DFT results

Task: estimate the LAK on r2SCAN geometries result for a Ga atom (bonded to 5 O; 2.73 Å from the defect) at interstitial H (charge -1; as a hydroxyl; nearest metals Zn at 2.2 Å, Zn at 2.5 Å, Ga at 2.5 Å, Ga at 2.7 Å and Ga at 2.7 Å) in amorphous Ga-Zn oxide (Ga:Zn = 2:1) (remark: such values missed their lab check; a learned potential made the glass; the structure isn't a minimum in HSE06; metals trap two of the electrons; includes a lasting rearrangement of the glass).
Answer: ⁷¹Ga quadrupolar coupling constant C_Q -17.5 MHz

Task: estimate the r²SCAN result for a Ga atom (bonded to 4 O; 2.85 Å from the defect) at an O vacancy with one H 2.8 Å away (charge -1; as H on metal; the missing O was bonded to 2 Ga and 2 Zn; the metals nearest to the vacant site are Ga at 1.5 Å, Ga at 1.6 Å, Zn at 2.5 Å, Zn at 2.8 Å and Ga at 3.6 Å) in amorphous InGaZnO4 of low density (5.24 g/cm³) (remark: such values missed their lab check; a learned potential made the glass; metals trap two of the electrons, and in HSE06 such forms are almost never as stable as charge +1; the sign means little, as η is near 1).
Answer: ⁷¹Ga quadrupolar coupling constant C_Q 15.9 MHz and asymmetry parameter of the nuclear quadrupole interaction 0.96

Q: What does LAK on r2SCAN geometries give for a Ga atom (bonded to 5 O; 3.92 Å from the defect) at interstitial H (charge +1; as a hydroxyl; nearest metals Ga at 2.3 Å, Ga at 2.6 Å, Ga at 2.8 Å, Ga at 2.8 Å and Ga at 2.8 Å) in amorphous In-Ga oxide (In:Ga = 1:5) (remark: such values missed their lab check; a learned potential made the glass)?
A: The ⁷¹Ga quadrupolar coupling constant C_Q is 11.1 MHz.

Task: estimate the r²SCAN result for a Ga atom (bonded to 4 O; 3.84 Å from the defect) at an O vacancy holding one H (charge +1; as H on metal; the missing O was bonded to 1 In and 2 Ga; nearest metals Ga at 1.8 Å, Ga at 1.9 Å, In at 2.1 Å, Ga at 3.0 Å and Ga at 3.3 Å) in amorphous In-Ga oxide (In:Ga = 1:2) (remark: such values missed their lab check; a learned potential made the glass).
Answer: ⁷¹Ga quadrupolar coupling constant C_Q -17.3 MHz and asymmetry parameter of the nuclear quadrupole interaction 0.60

Q: What does r²SCAN give for a Ga atom (bonded to 4 O; 2.40 Å from the defect) at interstitial H (charge -1; as H on metal; nearest metals Ga at 1.5 Å, Ga at 2.4 Å, Ga at 2.8 Å, Ga at 3.1 Å and Ga at 3.3 Å) in amorphous indium gallium zinc oxide with an atomic ratio of In:Ga:Zn = 2:3:1 (remark: such values missed their lab check; a learned potential made the glass; usually not the lowest form at this charge; includes a lasting rearrangement of the glass)?
A: The ⁷¹Ga quadrupolar coupling constant C_Q is 19.1 MHz and the asymmetry parameter of the nuclear quadrupole interaction is 0.87.

Q: What does LAK on r2SCAN geometries give for a Ga atom (bonded to 4 O; 2.40 Å from the defect) at interstitial H (charge -1; as a hydroxyl; nearest metals Ga at 2.3 Å, Ga at 2.4 Å, Ga at 2.6 Å, Ga at 2.7 Å and Zn at 3.1 Å) in a-Ga-Zn-O (cation ratio Ga:Zn = 5:1) (remark: such values missed their lab check; a learned potential made the glass; metals trap two of the electrons)?
A: The ⁷¹Ga quadrupolar coupling constant C_Q is -34.9 MHz.

Task: estimate the r²SCAN result for a Ga atom (neighbours O at 1.83, 1.92, 1.94 and 1.99 Å; H at 1.70 Å; nearest metal Ga at 2.97 Å; 1.7 Å from the defect) at an O vacancy holding two H (charge 0; as two H on metals; the missing O was bonded to 2 In, 1 Ga and 1 Zn; nearest metals Zn at 2.1 Å, In at 2.2 Å, Ga at 2.3 Å, In at 2.4 Å and In at 3.3 Å) in amorphous In-Ga-Zn oxide (In:Ga:Zn = 1:2:1) (remark: such values missed their lab check; a learned potential made the glass).
Answer: ⁷¹Ga quadrupolar coupling constant C_Q -21.6 MHz and asymmetry parameter of the nuclear quadrupole interaction 0.69

Q: What does HSE06 on r2SCAN geometries give for a Ga atom (bonded to 6 O at 1.85 to 2.13 Å) in amorphous In-Ga oxide (In:Ga = 2:1) (defect-free, quenched sample 3) (remark: such values missed their lab check; a learned potential made the glass)?
A: The ⁷¹Ga quadrupolar coupling constant C_Q is -13.2 MHz.